La3NiPt2Zn3 (P-62m) by r2SCAN => calculated SOC-corrected band gap 0.00 eV
Sr2Au4Zn3Ge (P-4m2) by r2SCAN => shortest Au–Zn distance 2.55 angstrom, shortest Au–Ge distance 2.62 angstrom, shortest Sr–Au distance 3.41 angstrom
Sc2Ni3Si (P63/mmc) by r2SCAN => bandwidth of hyperbolic dispersion 0.00 eV, mean ε2 over 800–2500 nm (interband only, no Drude term) 42
C10H6ClNO (P21/c) by r2SCAN+rVV10 => average Bader volume of C 9.6 Å3, average Bader volume of H 6.1 Å3, average Bader volume of O 17.1 Å3, average Bader volume of N 15.1 Å3, average Bader volume of Cl 27.4 Å3
Sc3Ga4Ge2 (P-62m) by r2SCAN => 4s-projected electron count per Ge site in the occupied bands 1.3, occupied Ge 4s band centre relative to EF -9.35 eV, 4p-projected electron count per Ge site in the occupied bands 3.1, occupied Ge 4p band centre relative to EF -3.51 eV
LaRhPdGe2 (P4/nmm) by r2SCAN => average Bader volume of La 21.2 Å3, average Bader volume of Rh 20.3 Å3, average Bader volume of Pd 19.7 Å3, average Bader volume of Ge 17.1 Å3
TlPdGaF6 (P312) by r2SCAN => 4s-projected electron count per Ga site in the occupied bands 0.4, band center ε_4s − E_VBM of occupied Ga states -6.66 eV, 4p-projected electron count per Ga site in the occupied bands 0.6, band center ε_4p − E_VBM of occupied Ga states -4.74 eV, 2p-projected electron count per F site in the occupied bands 5.6, band center ε_2p − E_VBM of occupied F states -3.55 eV
LaHfNi2Si2 (P-3m1) by r2SCAN => 3d-projected electron count per Ni site in the occupied bands 8.8, occupied Ni 3d band centre relative to EF -2.30 eV, 3p-projected electron count per Si site in the occupied bands 3.1, occupied Si 3p band centre relative to EF -3.11 eV
VCrAs4 (Cm) by r2SCAN => V 3d PDOS at EF (states/eV/V atom) 0.51, Cr 3d PDOS at EF (states/eV/Cr atom) 0.43, As 4s PDOS at EF (states/eV/As atom) 0.007, As 4p PDOS at EF (states/eV/As atom) 0.099
RbDyO2 (R-3m) by r2SCAN => elastic modulus c11 200 GPa, elastic modulus c12 55.6 GPa, elastic modulus c13 36.7 GPa, elastic modulus c33 158 GPa, elastic modulus c44 34.3 GPa, elastic modulus c14 6.6 GPa
SrLaCu2Sb2 (P-3m1) by r2SCAN+rVV10 => principal EFG component Vzz at the Sb site -5.84 ×10²¹ V/m², asymmetry parameter η of the Sb EFG tensor 0.00, abs(CQ) for Sb 76.7 MHz, Sb NQR frequency ν_NQR (highest line) 23.0 MHz
Mg5IrPd4 (P4/mmm) by r2SCAN => calculated SOC-corrected band gap 0.00 eV
GdScO3 (P63/mmc) by r2SCAN => abs(CQ) for Sc 36.1 MHz, Sc NQR frequency ν_NQR (highest line) 7.73 MHz
CaPd2In4 (Pnma) by r2SCAN => average Bader volume of Ca 14.4 Å3, average Bader volume of Pd 23.2 Å3, average Bader volume of In 22.8 Å3
Sr2Pt4Ga3P (P-4m2) by r2SCAN => bandwidth of hyperbolic dispersion 0.00 eV, mean ε2 over 800–2500 nm (interband only, no Drude term) 34
C5H3AgBrNO3S (C2/c) by r2SCAN+rVV10 => heat of formation -0.30 eV atom⁻¹